Within GGA-PBEsol, a (110) surface slab of Sc2Au3Ag (thickness ≈ 12 Å, Cu substituted for the outermost Ag) is found to have a nearest-neighbor distance averaged over all atoms of 2.785 angstrom, a distance between the outermost atomic planes of 9.942 angstrom and a substituent–host NN distance in the slab of 2.670 angstrom.
a ZnInNO(100) slab (Pca21) (film 14.7 angstroms in thickness) was studied in HSE, where its nearest-neighbor distance averaged over all atoms equals 1.988 angstrom, its distance between the top and bottom atomic planes of the slab equals 12.86 angstrom and its minimum atomic pair distance r_min equals 1.873 angstrom.
The (10-10) surface of Al3AsSb2 (P63mc) (3.7 Å film) was studied in HSE, where its nearest-neighbor distance averaged over all atoms equals 2.508 angstrom, its distance between the top and bottom atomic planes of the slab equals 2.238 angstrom and its minimum atomic pair distance r_min equals 2.393 angstrom.
Within r²SCAN, the (100) surface of Y3Rh (Pnma) (3.5 Å film) is found to have a nearest-neighbor distance averaged over all atoms of 2.634 angstrom, a distance between the top and bottom atomic planes of the slab of 3.257 angstrom and a minimum atomic pair distance r_min of 2.478 angstrom.
Within GGA-PBEsol, an Y3Pd(100) slab (Pnma) (film 3.5 angstroms in thickness) is found to have a nearest-neighbor distance averaged over all atoms of 2.852 angstrom, a distance between the top and bottom atomic planes of the slab of 3.062 angstrom and a minimum atomic pair distance r_min of 2.837 angstrom.
Within r²SCAN, an Ag3AsSe4(100) slab (Pmn21) (film 4.0 angstroms in thickness) is found to have a nearest-neighbor distance averaged over all atoms of 2.457 angstrom, a distance between the top and bottom atomic planes of the slab of 3.793 angstrom and a minimum atomic pair distance r_min of 2.360 angstrom.
an ordered Ga0.5Al0.5As(100) slab (Imm2) (film 9.3 angstroms in thickness) was studied in r²SCAN, where its nearest-neighbor distance averaged over all atoms equals 2.456 angstrom, its distance between the top and bottom atomic planes of the slab equals 9.487 angstrom and its minimum atomic pair distance r_min equals 2.420 angstrom.
Within r²SCAN, the (001) surface of Zr6N2O (Pnnm) (4.9 Å film) is found to have a nearest-neighbor distance averaged over all atoms of 2.118 angstrom, a distance between the top and bottom atomic planes of the slab of 3.200 angstrom and a minimum atomic pair distance r_min of 2.054 angstrom.
a Mg4In2N(110) slab (I41/amd) (film 7.7 angstroms in thickness) was studied in r²SCAN, where its nearest-neighbor distance averaged over all atoms equals 2.324 angstrom, its distance between the top and bottom atomic planes of the slab equals 6.521 angstrom and its minimum atomic pair distance r_min equals 1.982 angstrom.
A (110) surface slab of PdCu4Zn5 (thickness ≈ 8 Å, Cd substituted for the outermost Zn) was studied in GGA-PBEsol, where its nearest-neighbor distance averaged over all atoms equals 2.532 angstrom, its distance between the outermost atomic planes equals 7.486 angstrom and its substituent–host NN distance in the slab equals 2.663 angstrom.
Within r²SCAN, a PdAu2Cu2Zn2(001) slab (C2/m) (film 12.5 angstroms in thickness) is found to have a nearest-neighbor distance averaged over all atoms of 2.638 angstrom, a distance between the top and bottom atomic planes of the slab of 11.45 angstrom and a minimum atomic pair distance r_min of 2.617 angstrom.
Within r²SCAN, the (010) surface of MgNiSi (Pnma) (4.0 Å film) is found to have a nearest-neighbor distance averaged over all atoms of 2.306 angstrom, a distance between the top and bottom atomic planes of the slab of 2.106 angstrom and a minimum atomic pair distance r_min of 2.168 angstrom.
A (100) surface slab of AuCu2In4 (≈11-Å-thick layer with the outermost In substituted by Sn, indices in the ordered crystal's lattice basis) was studied in GGA-PBEsol, where its nearest-neighbor distance averaged over all atoms equals 2.637 angstrom, its distance between the outermost atomic planes equals 9.918 angstrom and its substituent–host NN distance in the slab equals 2.666 angstrom.
Within r²SCAN, a Ti3VC3(001) slab (Cmcm) (film 4.3 angstroms in thickness) is found to have a nearest-neighbor distance averaged over all atoms of 2.017 angstrom, a distance between the top and bottom atomic planes of the slab of 2.357 angstrom and a minimum atomic pair distance r_min of 1.929 angstrom.
The (10-10) surface of Ta2Co3Si (P63/mmc) (12.5 Å film) was studied in r²SCAN, where its nearest-neighbor distance averaged over all atoms equals 2.449 angstrom, its distance between the top and bottom atomic planes of the slab equals 11.17 angstrom and its minimum atomic pair distance r_min equals 2.310 angstrom.
a hexagonal Ni3N(11-20) slab (film 6.8 angstroms in thickness) was studied in r²SCAN, where its nearest-neighbor distance averaged over all atoms equals 1.827 angstrom, its distance between the top and bottom atomic planes of the slab equals 5.746 angstrom and its minimum atomic pair distance r_min equals 1.770 angstrom.
a Sc3C(11-20) slab (R-3m) (film 8.2 angstroms in thickness) was studied in r²SCAN, where its nearest-neighbor distance averaged over all atoms equals 2.403 angstrom, its distance between the top and bottom atomic planes of the slab equals 6.551 angstrom and its minimum atomic pair distance r_min equals 2.111 angstrom.
Within r²SCAN, the (100) surface of YGe3 (Cmcm) (4.0 Å film) is found to have a nearest-neighbor distance averaged over all atoms of 2.531 angstrom, a distance between the top and bottom atomic planes of the slab of 6.248 angstrom and a minimum atomic pair distance r_min of 2.410 angstrom.
Within r²SCAN, a RuCo3(10-10) slab (P-3m1) (film 8.9 angstroms in thickness) is found to have a nearest-neighbor distance averaged over all atoms of 2.440 angstrom, a distance between the top and bottom atomic planes of the slab of 7.659 angstrom and a minimum atomic pair distance r_min of 2.384 angstrom.
The (100) surface of Sc4Ga2O (I4/mmm) (4.2 Å film) was studied in r²SCAN, where its nearest-neighbor distance averaged over all atoms equals 2.400 angstrom, its distance between the top and bottom atomic planes of the slab equals 2.729 angstrom and its minimum atomic pair distance r_min equals 2.105 angstrom.
Within GGA-PBEsol, the (100) surface of MnPt2Cu6 (C2/m) (21.0 Å film) (remark: not the ground state) is found to have a nearest-neighbor distance averaged over all atoms of 2.526 angstrom, a distance between the top and bottom atomic planes of the slab of 20.22 angstrom and a minimum atomic pair distance r_min of 2.493 angstrom.
Within r²SCAN, the (11-20) surface of Ti4InC2P (P-6m2) (6.2 Å film) is found to have a nearest-neighbor distance averaged over all atoms of 2.193 angstrom, a distance between the top and bottom atomic planes of the slab of 5.319 angstrom and a minimum atomic pair distance r_min of 1.975 angstrom.
a Ti2TaZn(110) slab (P4/mmm) (film 9.1 angstroms in thickness) was studied in r²SCAN, where its nearest-neighbor distance averaged over all atoms equals 2.724 angstrom, its distance between the top and bottom atomic planes of the slab equals 6.905 angstrom and its minimum atomic pair distance r_min equals 2.713 angstrom.
a Ti2Co3Ga(10-10) slab (P-3m1) (film 7.1 angstroms in thickness) was studied in r²SCAN (remark: doubtful), where its nearest-neighbor distance averaged over all atoms equals 2.447 angstrom, its distance between the top and bottom atomic planes of the slab equals 5.861 angstrom and its minimum atomic pair distance r_min equals 2.403 angstrom.
a KO3I(010) slab (P21/m) (film 12.7 angstroms in thickness) was studied in GGA-PBEsol, where its nearest-neighbor distance averaged over all atoms equals 1.978 angstrom, its distance between the top and bottom atomic planes of the slab equals 11.30 angstrom and its minimum atomic pair distance r_min equals 1.809 angstrom.
a MnAl3(100) slab (P42/mnm) (film 15.5 angstroms in thickness) was studied in r²SCAN, where its nearest-neighbor distance averaged over all atoms equals 2.424 angstrom, its distance between the top and bottom atomic planes of the slab equals 14.65 angstrom and its minimum atomic pair distance r_min equals 2.395 angstrom.
The (100) surface of BeAg2SnS4 (I-42m) (7.9 Å film) was studied in HSE, where its nearest-neighbor distance averaged over all atoms equals 2.292 angstrom, its distance between the top and bottom atomic planes of the slab equals 7.631 angstrom and its minimum atomic pair distance r_min equals 2.149 angstrom.
a Zr3O(10-10) slab (R-3c) (film 4.8 angstroms in thickness) was studied in r²SCAN, where its nearest-neighbor distance averaged over all atoms equals 2.164 angstrom, its distance between the top and bottom atomic planes of the slab equals 3.151 angstrom and its minimum atomic pair distance r_min equals 2.066 angstrom.
a Nb3Ga2C(001) slab (P4132) (film 3.5 angstroms in thickness) was studied in r²SCAN, where its nearest-neighbor distance averaged over all atoms equals 2.280 angstrom, its distance between the top and bottom atomic planes of the slab equals 2.644 angstrom and its minimum atomic pair distance r_min equals 2.034 angstrom.
A (100) surface slab of CaCo2P2 (≈8-Å-thick layer with the outermost Ca substituted by Mg, indices in the ordered crystal's lattice basis) was studied in GGA-PBEsol, where its nearest-neighbor distance averaged over all atoms equals 2.302 angstrom, its distance between the outermost atomic planes equals 6.035 angstrom and its substituent–host NN distance in the slab equals 2.724 angstrom.
Within r²SCAN, the (100) surface of CuHg2BS4 (I-4) (5.4 Å film) is found to have a nearest-neighbor distance averaged over all atoms of 2.104 angstrom, a distance between the top and bottom atomic planes of the slab of 7.301 angstrom and a minimum atomic pair distance r_min of 1.858 angstrom.
an ordered Mg0.2Zn0.8Rh(110) slab (P4/mmm) (film 4.2 angstroms in thickness) was studied in r²SCAN, where its nearest-neighbor distance averaged over all atoms equals 2.574 angstrom, its distance between the top and bottom atomic planes of the slab equals 2.563 angstrom and its minimum atomic pair distance r_min equals 2.545 angstrom.